Computed values

* BaY2Si3O10 (P21/m): r²SCAN band center of the strongest IR absorption 902 1/cm, IIR of the strongest band 1866 km/mol, total infrared intensity 12441 km/mol, highest polar LO phonon frequency 1084 1/cm
* FeAl2 (Fddd): r2SCAN and HSE06 band center of the strongest IR absorption 264 1/cm, IIR of the strongest band 1216 km/mol, total infrared intensity 3482 km/mol, highest polar LO phonon frequency 413 1/cm